Within HSE06 with spin–orbit coupling, valence-band holes in Ga2 O8 Sb1 Ta1 (space group Cmmm) is found to have a thermoelectric power at 900 K and a carrier density of 1e+18 cm⁻³ of 712 μV/K, a thermoelectric power at 900 K and a carrier density of 1e+19 cm⁻³ of 514 μV/K, a thermoelectric power at 900 K and a carrier density of 1e+20 cm⁻³ of 320 μV/K and a thermoelectric power at 900 K and a carrier density of 1e+21 cm⁻³ of 154 μV/K.

Electron transport in Co1 In1 O6 Te1 (space group P312) was studied in HSE06 with spin–orbit coupling, where its thermoelectric power at 900 K and a carrier density of 1e+18 cm⁻³ equals -498 μV/K, its thermoelectric power at 900 K and a carrier density of 1e+19 cm⁻³ equals -302 μV/K and its thermoelectric power at 900 K and a carrier density of 1e+20 cm⁻³ equals -132 μV/K.